Calculated properties

Task: estimate the transition-state theory on HSE06-D3(BJ)//r²SCAN+rVV10 result for the reaction triazole* → triazole at a full inhibitor layer of 1,2,4-triazole (bound by triazole + OH* → C2H2N3* + H2O; 2.7 per nm²) on a-Al2O3 slab with 7.2 surface OH per nm² (slab cell with a surface area of 1.11 nm²) (remark: r2SCAN+rVV10 missed its lab check on layers' densities and losses; one patch of a glass that a learned potential made; the saddle may be that of another motion; the slab has a lower form).
Answer: Arrhenius activation energy of the forward reaction (250 °C) 0.75 eV, log10 of the rate constant of the forward reaction in s⁻¹ (250 °C) 6.5 and log10 of the reverse rate constant in s⁻¹ (250 °C) 11.0

Task: estimate the transition-state theory on HSE06-D3(BJ)//r²SCAN+rVV10 result for the reaction C2H2N3* + H* → triazole at a full inhibitor layer of 1,2,4-triazole (bound by triazole + OH* → C2H2N3* + H2O; 4.2 per nm²) on a-HfO2 slab with 6.7 surface OH per nm² (slab cell with a surface area of 1.19 nm²) (remark: r2SCAN+rVV10 missed its lab check on layers' densities and losses; one patch of a glass that a learned potential made; other bonds change too).
Answer: Arrhenius activation energy of the forward reaction (250 °C) 1.01 eV, log10 of the rate constant of the forward reaction in s⁻¹ (250 °C) 3.9, log10 of the reverse rate constant in s⁻¹ (250 °C) 5.6, Arrhenius activation energy of desorption of the gaseous product (250 °C) 1.48 eV and log10 of the rate constant of desorption of the gaseous product in s⁻¹ (250 °C) 3.0